Calculations on the sublimation 1/2 Hf2(thd)2(OiPr)6(s) → HfC20H40O5(g) (molecular crystal, space group P-1, 1 formula unit per primitive cell, an ordered model of a disordered crystal) with PBE0-D4//rev-vdW-DF2 (remark: the same calculation in rev-vdW-DF2 missed its lab check on differences between like compounds) yield a sublimation energy at 0 K without ZPE of 170.9 kJ mol⁻¹ and a molar sublimation enthalpy Δ_subH_m(298 K) of 167.2 kJ mol⁻¹.
Calculations on the gas-phase reaction between VCl4 and SiF2 yielding the insertion product V(SiClF2)Cl3 with ωB97X-D3(BJ) yield a V Hirshfeld charge (product) of 0.28 e and a Si Hirshfeld charge (product) of 0.38 e.
Calculations on a Ga atom (bonded to 4 O; 3.93 Å from the defect) at an O vacancy holding one H (charge -1; as H on metal; the missing O was bonded to 2 In and 2 Ga; nearest metals In at 1.8 Å, Ga at 2.0 Å, In at 2.1 Å, Ga at 2.5 Å and Ga at 3.7 Å) in In-Ga-O in the amorphous phase (In:Ga at. ratio 1:2) with HSE06 on r2SCAN geometries (remark: such values missed their lab check; a learned potential made the glass; metals trap two of the electrons, and in HSE06 such forms are almost never as stable as charge +1; the sign means little, as η is near 1) yield a ⁷¹Ga quadrupolar coupling constant C_Q of -26.9 MHz.
Calculations on the reaction O-Ta(NMe2)4* + H2O → O-Ta(NMe2)3(OH)* + HNMe2 (co-reactant's ligand exchange; following O-H* + Ta(NMe2)5 → O-Ta(NMe2)4* + HNMe2; the grafted Ta is bonded to two O of the surface) on hydroxylated m-ZrO2(001) (7.5 bridging OH nm⁻²) (lateral cell size 1.07 nm²) with r2SCAN+rVV10 (remark: the saddle covers only a later part of the step; charges from the smooth valence density) yield a net Bader charge of the reacting Zr at the TS of 2.64 e, a net Bader charge of the reacting Ta at the TS of 2.77 e and a net Bader charge of the reacting N at the TS of -1.17 e.
With transition-state theory with Eckart tunneling on ωB97M-V//ωB97X-D3(BJ), we obtain for gas-phase ligand exchange between RuHCl3 and SiH4 to form RuH2Cl2 and SiH3Cl (remark: not checked against measurements; a ground state's spin is unsure; spin-contaminated; needs a change of spin, so may be far slower; a path in another spin may be far faster) a log10 per-collision reaction probability (singlet PES, HPL, 100 °C) of -6.4, a log10 per-collision reaction probability (singlet PES, HPL, 200 °C) of -5.9, a log10 per-collision reaction probability (singlet PES, HPL, 300 °C) of -5.6 and a log10 per-collision reaction probability (singlet PES, HPL, 400 °C) of -5.3.
With DD-r2SCAN, we obtain for F on O's site next to interstitial H in HfZrO4 in Pc (on the O site with 1 Hf + 2 Zr neighbours at a mean 2.11 Å, net spin 1 μB at charge +1 and 0 μB at charge 0, in a metastable form at charge 0) (remark: one charge is never the lowest (negative U)) a (1+/0) defect level above the top of the valence band of 5.60 eV and a (1+/0) defect level below the bottom of the conduction band of 0.73 eV.
Calculations on a Tc_C center in cubic diamond (carbon) (charge +1, spin 1, about Td symmetry, nucleus: Tc with 12 C at 1.84 to 2.58 Å, part of the defect and with the most spin) with PBEsol on HSE06 geometries (remark: not checked against measurements) yield a ⁹⁹Tc nuclear quadrupole coupling constant (NQCC), eQV_zz/h of 0.00 MHz.
Calculations on InN (space group P6_3mc) doped with 4.5×10²⁰ cm⁻³ of Sn replacing 1.39% of the In atoms (periodically repeated neutral dopants, lattice constants fixed at the undoped r2SCAN values, no SOC) with r²SCAN (remark: the same calculation in HSE06 missed its lab check) yield an increase in the optical gap ΔEg,opt (undoped host, rigid bands, equal electron density) of 1.357 eV, an optical effective mass m*_opt from rigidly filling the undoped host's conduction band with as many electrons of 0.334 m_e and an unscreened free-carrier plasma energy from rigid filling of the undoped host's conduction bands to the same electron concentration of 1.36 eV.
With r2SCAN+rVV10, we obtain for the 180° DW on (010) in o-Hf0.833Y0.083Nb0.083O2 (Pca21) (same tetragonal pattern on both sides, polar layers in registry, one random alloy configuration, 216-site supercell) a mean Hf bond length in the bulk-like region of a domain of 2.147 Å, a mean Y bond length in the bulk-like region of a domain of 2.274 Å, a mean Nb bond length in the bulk-like region of a domain of 2.070 Å, a mean Hf bond length at the domain wall of 2.147 Å, a mean Y bond length at the domain wall of 2.362 Å and a mean Nb bond length at the domain wall of 2.012 Å.
Calculations on one impact of a neutral 50 eV Ar atom on fluorinated monoclinic HfO2(-111), with 18.3 F per nm² (incident at 75° from the normal, on a line that passes 0.66 Å from F 1.8 Å above the top and 1.29 Å from F 1.0 Å above the top, slab at 0 K, depths below the host's highest atom, negative above it) with r2SCAN molecular dynamics (remark: one trajectory, not a mean) yield a potential energy gain after 26 fs of 0.12 eV, a potential energy gain after 30.1 fs of 0.22 eV, a potential energy gain after 46.9 fs of 1.67 eV, a potential energy gain after 54.7 fs of 10.91 eV, a potential energy gain after 61.7 fs of 4.02 eV and a potential energy gain after 77.5 fs of 6.19 eV.
Calculations on a Zn atom (bonded to 3 O; to 4 O without the defect; 2.38 Å from the defect) at an O vacancy holding one H (charge +1; as H on metal; the missing O was bonded to 2 In and 1 Zn; nearest metals In at 2.1 Å, Zn at 2.5 Å, Zn at 2.6 Å, In at 2.7 Å and Zn at 3.2 Å) in amorphous oxide with a metal composition of In:Ga:Zn = 2:1:2 with r²SCAN (remark: not checked against measurements; a learned potential made the glass; without the cell's charged background, about 0.2 eV higher per unit of positive charge; with the core hole its sign may differ) yield a Zn 1s XPS binding energy shift (initial-state approximation) referenced to the mean of all Zn sites in the defect-free film of 0.32 eV and a change in the atom's initial-state Zn 1s binding energy on introducing the defect of 0.39 eV.
Calculations on the C_As-Sn_In associate in CuAu-I ordered In0.5Ga0.5As (In and Ga in alternate (001) planes (the real alloy is mostly random), charge 0, Cs symmetry, local vibrational mode: the highest of 3) with r²SCAN yield a harmonic frequency of 521 cm-1, a harmonic vibrational frequency (64-site supercell, single k-point) of 533 cm-1 and a harmonic LVM frequency (defect carbon as ¹³C instead of ¹²C) of 501 cm-1.
With GGA-PBEsol, we obtain for the band of the bend of SiH bonded to three Si (2 modes per cell) at the reacting site after the step O-H* + HfCl4 → O-HfCl3* + HCl on Si(100)-(2×1) with 0.5 ML OH and 0.5 ML H (one of each on every dimer, OH all on one side of the row) (A_cell = 1.2 nm²) (remark: not checked against measurements; the product may have lower forms) an infrared band strength per cell for out-of-plane polarisation of 0.9 km/mol.
With RPBE//r2SCAN+rVV10, we obtain for the reaction H2O(g) → OH* + H* (dissociative adsorption; OH goes to the In atom and H to the P atom) at two bonded surface atoms (bare In and bare P) on clean InP(110) (1.47 nm² cell) (remark: not checked against measurements) an adsorption energy E_ads of the reactant (negative = exothermic) of -0.49 eV, an E(product) − E(separated reactants) of 0.80 eV and an energy of reaction from the separated reactants to the product, minimized over the sites tried of -0.06 eV.
With r²SCAN, we obtain for an O atom (bonded to 4 In; 2.59 Å from the defect) at interstitial H (charge -1; as H on metal; nearest metals In at 1.8 Å, In at 1.8 Å, In at 3.2 Å, In at 3.5 Å and In at 3.6 Å) in In-Zn-O in the amorphous phase (In:Zn at. ratio 2:1) (remark: such values missed their lab check; a learned potential made the glass; usually not the lowest form at this charge; includes a lasting rearrangement of the glass) a ¹⁷O NMR quadrupolar coupling parameter C_Q of -1.36 MHz and an asymmetry ηQ of the quadrupole coupling tensor of 0.24.
Calculations on the reaction AlH(CH3)2* → Al(CH3)2* + H* on Al/Co-terminated CoAl(110) precovered with 6.6 CH3 per nm² (0.91 nm² cell) with harmonic transition-state theory on RPBE//rev-vdW-DF2 yield a log10(reaction probability per collision from the gas) at 300 °C, site blocking by the layer ignored of -2.6.
Calculations on cleavage on the (100) plane of CuPd in Pm-3m (cut between atomic planes 1.49 Å apart, with Cu outermost on one side and Pd on the other) with r²SCAN (remark: not checked against measurements) yield a relaxed cleavage energy (sum over both faces, 1×1 cell) of 3.75 J m-2, an ideal work of separation W_sep to create two unrelaxed surfaces of 3.79 J m-2, a maximum traction under rigid separation of 23.4 GPa, a separation δ at maximum traction of 0.65 Å and an ideal work of separation per severed bond (no relaxation) of 0.35 eV.
Calculations on a surface In atom (bonded to 5 O, and to S of the adsorbate; 1.4 Å below the adsorbate-free surface's top heavy atom; one of 2 alike) beside the adsorbed product of the step OH* + H2S → SH* + H2O on hydroxylated bixbyite In2O3(111), with 3.4 bridging OH per nm² (coverage 0.56 per nm²) with PBEsol ΔSCF on r2SCAN+rVV10 geometries (remark: its lab check passed, but had no case like this; the product may have lower forms) yield an In 3d5/2 relative binding energy (substrate line set to zero) of 0.20 eV.
With r²SCAN, we obtain for silicon carbide (SiC) in F-43m (under equibiaxial tensile strain in the (111) plane, relaxed along the normal) a separation of the silicon–carbon neighbours most extended by the load when biaxially strained by 0% of 1.886 Å, a separation of the silicon–carbon neighbours most extended by the load when biaxially strained by 0.8% of 1.898 Å, a separation of the silicon–carbon neighbours most extended by the load when biaxially strained by 2% of 1.915 Å, a separation of the silicon–carbon neighbours most extended by the load when biaxially strained by 4% of 1.946 Å, a separation of the silicon–carbon neighbours most extended by the load when biaxially strained by 6% of 1.978 Å and a separation of the silicon–carbon neighbours most extended by the load when biaxially strained by 8% of 2.011 Å.
With B3LYP-D4/C-PCM, we obtain for the fourth transition state in the aqueous cleavage of the Si-N bond of Si(NH2)3-N(SiH3)2 (a cluster model of silicon nitride) by HF with H3PO4 (3 further explicit waters, etchant at 1 mol/L, its parts already together, associative path; at this point: Si-F breaks) a r(Si–N_leaving) of 1.730 Å and an imaginary frequency (absolute value) of 87 cm-1.
With r²SCAN, we obtain for C on As's site next to C on As's site in cubic BAs in F-43m (charge 0, Cs symmetry, local vibrational mode: the 7th highest of 12 found about its light atoms, in a phonon gap) (remark: its lab check passed, but had no case like this; the structure may be metastable in r2SCAN; a nearby empty level may soften the modes too much; further local modes may be missing) a harmonic frequency of 437 cm-1 and a wavenumber ν̃ in the harmonic approximation with both defect C atoms labelled with C-13 instead of C-12 of 431 cm-1.
Calculations on 2H-MoS2 (P63/mmc) with a substitutional C_S density of 7.7×10²⁰ cm⁻³ (2.08% of the S sublattice) (bulk layered structure, periodically repeated neutral impurities, r2SCAN+rVV10 lattice of the pure host, spin-orbit coupling not included) with LAK on r2SCAN+rVV10 geometries (remark: not checked against measurements; the valence band edge is ill-defined) yield a doping-induced shift of the lowest sublevel of the split valence band edge of -0.195 eV, a Bloch spectral weight of the lowest level of the split VBM of 71 %, a doping-induced shift of the second-lowest VBM-derived level of 0.531 eV and a spectral weight w of the second-lowest-lying state split from the VB edge of 24 %.
With r2SCAN with half a core hole, we obtain for an O atom (neighbours Ga at 1.84 Å (which has 4 O), Ga at 1.87 Å (4 O), Ga at 2.04 Å (6 O)) in amorphous In-Ga-Zn oxide (In:Ga:Zn = 1:4:1) (defect-free, quenched sample 3, 1 eV broadening, energy scale calibrated to ZnO's measured peak) (remark: such values missed their lab check; a learned potential made the glass) a X-ray absorption onset E_onset at the O K edge (0.25 Mb criterion) of 532.64 eV, an intensity-weighted mean energy of the O K-edge absorption (528–548 eV) of 539.28 eV, an energy of the 1st of 2 peaks in the oxygen K-edge X-ray absorption spectrum of 536.2 eV and a hν at the 2nd of 2 O K-edge absorption maxima of 540.8 eV.
With GGA-PBEsol, we obtain for Pd at the Σ11 (332)[1-10] STGB in bcc Mo (Γ = 1/0.93 atoms/nm²) (remark: only its sign in r2SCAN was checked against measurements) a solute-induced change in the work of separation per solute atom in the Rice-Wang model, lowest-energy site on either fracture surface (negative = embrittling) of -0.31 eV.